## amorphous Ga-Zn oxide (Ga:Zn = 2:1), Ga atom (with a share of the trapped electrons; neighbours O at 1.88, 1.93 and 1.98 Å; H at 2.05 Å; nearest metal Ga at 2.42 Å; 1.47 Å from the defect) at an O vacancy holding one H (charge -1; as H on metal; the missing O was bonded to 3 Ga; nearest metals Ga at 1.5 Å, Ga at 1.7 Å, Ga at 2.1 Å, Zn at 3.6 Å and Ga at 3.6 Å)
LAK on r²SCAN geometries results
remark: such values missed their lab check; a learned potential made the glass; metals trap two of the electrons
⁷¹Ga quadrupolar coupling constant C_Q: -25.7 MHz
asymmetry ηQ of the quadrupole coupling tensor: 0.53

## non-crystalline In-Ga oxide of metal composition In:Ga = 1:2, Ga atom (bonded to 5 O; to 4 O without the defect; 2.71 Å from the defect) at an O vacancy holding two H (charge +2; as one H on metal and a hydroxyl; the missing O was bonded to 3 Ga; nearest metals Ga at 1.8 Å, Ga at 2.3 Å, Ga at 2.7 Å, Ga at 3.0 Å and Ga at 3.0 Å)
LAK on r²SCAN geometries results
remark: such values missed their lab check; a learned potential made the glass
⁷¹Ga quadrupolar coupling constant C_Q: 19.7 MHz

## a-Ga2O3, Ga atom (bonded to 5 O; 2.64 Å from the defect) (the lower in coupling of 2 such) at an O vacancy holding two H (charge +2; as one H on metal and a hydroxyl; the missing O was bonded to 3 Ga; nearest metals Ga at 1.7 Å, Ga at 2.1 Å, Ga at 2.9 Å, Ga at 3.3 Å and Ga at 3.4 Å)
r2SCAN results
remark: such values missed their lab check; a learned potential made the glass
⁷¹Ga quadrupolar coupling constant C_Q: -23.8 MHz
asymmetry ηQ of the quadrupole coupling tensor: 0.09

## non-crystalline Ga-Zn oxide of metal composition Ga:Zn = 1:1, Ga atom (bonded to 4 O at 1.79 to 1.88 Å), quenched structure 7, no defects
r²SCAN with semicore states results
remark: such values missed their lab check; a learned potential made the glass
⁷¹Ga quadrupolar coupling constant C_Q: -20.4 MHz

## amorphous In-Ga oxide (In:Ga = 1:5), Ga atom (bonded to 4 O; 3.30 Å from the defect) at an O vacancy (charge 0; the missing O was bonded to 4 Ga; nearest metals Ga at 1.5 Å, Ga at 2.0 Å, Ga at 2.3 Å, Ga at 2.4 Å and Ga at 3.3 Å)
r2SCAN results
remark: such values missed their lab check; a learned potential made the glass
⁷¹Ga quadrupolar coupling constant C_Q: 26.9 MHz
asymmetry ηQ of the quadrupole coupling tensor: 0.56

## non-crystalline Ga-Zn oxide of metal composition Ga:Zn = 5:1, Ga atom (bonded to 5 O at 1.87 to 1.97 Å), quenched structure 3, no defects
LAK on r²SCAN geometries results
remark: such values missed their lab check; a learned potential made the glass; the sign means little, as η is near 1
⁷¹Ga quadrupolar coupling constant C_Q: 8.5 MHz

## amorphous In-Ga-Zn oxide (In:Ga:Zn = 2:3:1), Ga atom (bonded to 5 O; 2.87 Å from the defect) at interstitial H (charge +1; as a hydroxyl; nearest metals Ga at 2.5 Å, In at 2.6 Å, Ga at 2.7 Å, In at 2.9 Å and Ga at 2.9 Å)
LAK on r²SCAN geometries results
remark: such values missed their lab check; a learned potential made the glass
⁷¹Ga quadrupolar coupling constant C_Q: -17.6 MHz